Q: What does PBEsol give for monoclinic RhCuAl₂ (C2/m)?
A: The incompressibility is 153 GPa.

Q: What does MACE-MPA-0+D3(BJ) (machine-learned potential) give for cubic InGa₃Sb₄ (P4̄3m)?
A: The incompressibility is 52 GPa.

Task: estimate the GFN1-xTB (tight binding) result for B4P3N (P-43m).
Answer: incompressibility 196 GPa

Q: What does PET-OMat-S (machine-learned potential) give for hexagonal TaNbN₂ (P6̄m2)?
A: The incompressibility is 338 GPa.

Q: What does r2SCAN+D4 give for orthorhombic CdMg₃STe₃ (Pmm2)?
A: The incompressibility is 43 GPa.

Task: estimate the PBE result for rhombohedral In₂Ga₂AlAs₅ (R3m).
Answer: incompressibility 56 GPa

Q: What does PET-OMAD-S+D3(BJ) (machine-learned potential) give for monoclinic Cd₅HgS₃Te₃ (Pm)?
A: The incompressibility is 53 GPa.

Task: estimate the PBE result for orthorhombic InGaAlP₃ (Imm2).
Answer: incompressibility 72 GPa

Q: What does PET-OMAD-S+D3(BJ) (machine-learned potential) give for triclinic CuAgAl₂S₂Se₂ (P1)?
A: The incompressibility is 75 GPa.

Task: estimate the MACE-MPA-0+D3(BJ) (machine-learned potential) result for rhombohedral Zn₂ScGa₃O₈ (R3̄m).
Answer: incompressibility 173 GPa

Task: estimate the PBEsol result for Mg2CdZnO4 (P4mm).
Answer: incompressibility 156 GPa

Q: What does PBE give for Sb4SeSTe4 (Pm)?
A: The incompressibility is 13 GPa.